First-principles data

Crystal & Space group & System & Theory & Remark & Result \\
\hline
Sr2Pt3LiSn4 & P-4m2 & on the lattice of Sr2Pt3CuSn4 & SOGGA & doubtful & density of states within about 0.2 eV of the Fermi level 0.442 states/eV per atom \\
CsLaSeTe & R3m & - & DFT (PBEsol) & - & elastic constant C13 20.25 GPa; elastic constant C33 51.75 GPa; elastic constant C44 18.62 GPa; Poisson's ratio (Hill average) 0.269; longitudinal speed of sound in a polycrystal 3.177 km/s; transverse speed of sound in a polycrystal 1.786 km/s \\